crystal	functional	remark	dissociation energy at 0 K [eV]
gas-phase dissociation Cr(CO)4(NMe3)⁻ → Cr(CO)4⁻ + NMe3	ωB97M-V//ωB97X-D3(BJ)	not checked against measurements	0.89
gas-phase dissociation MgCp2(NH3)⁺ → MgCp(NH3)⁺ + Cp	ωB97M-V//ωB97X-D3(BJ)	not checked against measurements	0.93
gas-phase dissociation AsH(OiPr)2⁺ → As(OiPr)2 + H⁺	ωB97M-V//ωB97X-D3(BJ)	not checked against measurements	7.75
gas-phase dissociation ScCp2Br⁻ → ScCp2 + Br⁻	ωB97M-V//ωB97X-D3(BJ)	not checked against measurements	1.84